Computed values

## Pt2Mo-type VNi2 in Immm
r2SCAN meta-GGA results
root mean square Fermi speed: 0.39 ×10⁶ m/s
coupling weighted logarithmic mean phonon energy: 23 meV
coupling weighted root mean square phonon energy: 26 meV
lambda times mean square phonon energy: 250 meV²
phonon energy below which half of lambda lies: 25 meV
highest phonon energy: 44 meV

## Sr2C3 in Fdd2
r2SCAN meta-GGA results
strongest infrared line: 1699 cm-1
strongest infrared line's intensity: 2647 km/mol
total infrared intensity: 6364 km/mol
highest polar longitudinal frequency: 1755 cm-1

## TlDySe2 in R-3m, at 300 K
r2SCAN+rVV10 results
lattice thermal conductivity: 1.6 W/(m K)
isotopically pure lattice thermal conductivity: 1.6 W/(m K)
lattice thermal conductivity in 100 nm grains: 1.2 W/(m K)
lattice thermal diffusivity: 1.1 mm²/s
isochoric heat capacity: 1.43 MJ/(m³ K)
heat capacity weighted anharmonic linewidth percent of frequency: 2.5

## Ca2Pt3Si in R-3m
PBEsol + SOC results
phonon energy below which half of the resistivity at 77 K lies: 11 meV

## HfPN3 in C2/c, at 300 K
r2SCAN meta-GGA results
median free path (heat carriers): 51 nm
median speed (heat carriers): 3.7 km/s
median lifetime (heat carriers): 15 ps

## SrCaN in C2/m
r2SCAN meta-GGA results
highest phonon energy: 56 meV

## rock-salt ScN in Fm-3m
HSE06 + SOC results
undoped Seebeck coefficient with scattering by density of states (600 K): -362 μV/K
undoped Seebeck coefficient with scattering by density of states (900 K): -264 μV/K

## CdSbS2Cl in Pnma, at 300 K
r2SCAN meta-GGA results
lattice thermal conductivity (a): 0.64 W/(m K)
lattice thermal conductivity (b): 1.4 W/(m K)
lattice thermal conductivity (c): 0.68 W/(m K)

## (C4H8N10)Cl2·2H2O in P-1
r2SCAN+rVV10 results
vibrational free energy (50 K): 197 meV/atom
vibrational free energy (100 K): 196 meV/atom
vibrational free energy (200 K): 190 meV/atom
vibrational free energy (298 K): 179 meV/atom
vibrational free energy (600 K): 126 meV/atom
vibrational free energy (1000 K): 16 meV/atom

## BaAlGeH in P3m1
r2SCAN meta-GGA results
remark: signs depend on the cell's orientation
piezoelectric stress coefficient (e15): 0.16 C/m²
piezoelectric stress coefficient (e22): 0.15 C/m²
piezoelectric stress coefficient (e31): -0.28 C/m²
piezoelectric stress coefficient (e33): -0.28 C/m²

## ZrRuI6 in P31m
r2SCAN+rVV10 results
remark: without LO-TO splitting
highest zone-center phonon frequency: 206 cm⁻¹

## L21 ScAg2In
r2SCAN meta-GGA results
plasma energy: 4.7 eV
root mean square Fermi speed: 0.63 ×10⁶ m/s
coupling weighted logarithmic mean phonon energy: 9.3 meV
coupling weighted root mean square phonon energy: 14 meV
lambda times mean square phonon energy: 62 meV²
phonon energy below which half of lambda lies: 8.6 meV